{"compound": "rutile germania", "system": "Cd incorporated on the Ge sublattice (Cd_Ge), charge -1, spin 1/2, about D2h symmetry, nucleus: Ge with 6 O at 1.85 to 1.91 Å, 3.45 Å from the atom with the most spin, mean of 4 alike", "method": "r2SCAN on HSE06 geometries", "CQ(⁷³Ge) [MHz]": 11.0, "∫(ρ↑ − ρ↓) dV over the atom's Voronoi cell [electrons]": -0.001}